| compound | space group | case | lab value | theory | remark | result |
|---|---|---|---|---|---|---|
| CaZr6C2 | P-3m1 | - | - | r2SCAN | - | formation energy from the elements -0.40 eV per atom |
| Ac2CoSi | P63/mmc | - | - | r2SCAN+rVV10 | the magnetic order is undecided | maximum local moment m_max 0.78 μB; Js 0.02 T; magnitude of the spin polarisation P at the Fermi energy 13 %; energy by which FM order is favored over the best competing order -3 meV per magnetic atom |
| Nb2InC MAX phase | P63/mmc | - | - | r2SCAN | - | mean atomic volume 15.8 A^3/atom |
| GaAlTe2 | R3m | - | - | r2SCAN+rVV10 | - | G-modulus 17 GPa; Young's modulus 42 GPa |
| K2Ag3In (100) surface | Pmma | - | - | r2SCAN | - | specific surface energy 0.45 J/m^2 |
| CsLiMg2Te3 | P2221 | - | - | r2SCAN+rVV10 | - | formation energy from the elements -1.14 eV per atom |
| CsBa2W2ReO12 | C2/c | - | - | r2SCAN | - | net magnetic moment μ 0.00 μB per atom |
| Ca8Hf3GeO16 (110) surface | P21/m | - | - | r2SCAN | - | specific surface energy 1.15 J/m^2 |
| IrTaO5 | Cc | - | - | r2SCAN | - | bulk modulus B 152 GPa |
| BaPtSi3 | I4mm | (103) surface | - | r2SCAN | - | specific surface energy 0.89 J/m^2 |
| RbY4Ge5 | Cmcm | - | - | r2SCAN | - | volumetric mass density 4.88 g/cm³; E_coh 4.46 eV per atom; total DOS at the Fermi energy 0.503 per eV per atom |
| PbSnSe2 | P4mm | - | - | vdW-DF3-opt2 | - | net magnetic moment μ 0.00 μB per atom |
| ScInI6 | R3 | - | - | r2SCAN | - | bulk modulus B 8 GPa |
| WB3 | P-6m2 | - | - | r2SCAN | - | volumetric mass density 10.28 g/cm³; decomposition energy (negative if stable) 44 meV per atom; E_coh 6.90 eV per atom; total DOS at the Fermi energy 0.26 per eV per atom |
| PbSnS2 | Cm | - | PbSnS2 (teallite, Pnma): density 6.48 g/cm³ (from X-ray cell) | vdW-DF3-opt2 | - | volumetric mass density 6.44 g/cm³; decomposition energy (negative if stable) 18 meV per atom |
| Zn2PH2F3 | Pmmn | - | - | HSE06 | - | mean atomic volume 15.1 A^3/atom |
| Ni2CuH3 | I4/mmm | - | - | HSE06 | - | computed electronic band gap 0.00 eV |
| NiSi | P6/mmm | - | NiSi (Pnma): density 5.93 g/cm³ | r2SCAN | - | volumetric mass density 5.76 g/cm³; decomposition energy (negative if stable) 69 meV per atom; E_coh 5.07 eV per atom; total DOS at the Fermi energy 0.36 per eV per atom |
| KNa7Ba4Mg4(PO4)8 | P1 | - | - | r2SCAN | - | bulk modulus B 82 GPa |
| Sr2CuSIF2 | P4/nmm | - | - | r2SCAN | - | bulk modulus B 26 GPa |
| Sc2GaAlTe6 | Pmn21 | - | - | G0W0 from r2SCAN (with r2SCAN's spin-orbit coupling added) | - | computed lowest direct energy gap at the G0W0 level including spin–orbit interaction 1.65 eV; computed difference between the direct and fundamental band gaps (G0W0+SOC) 0.00 eV |
| Zn3BeTe4 | P3m1 | (11-20) surface | - | r2SCAN+rVV10 | - | specific surface energy 0.39 J/m^2 |
| MnSb10Te7 | P-3m1 | - | - | r2SCAN+rVV10 | - | maximum local moment m_max 4.45 μB; Js 0.00 T; magnitude of the spin polarisation P at the Fermi energy 0.00 %; energy by which FM order is favored over the best competing order -24 meV per magnetic atom |
| Na4Sn3GeP4 | R3m | - | - | r2SCAN+rVV10 | - | volumetric mass density 3.63 g/cm³; E_coh 3.11 eV per atom |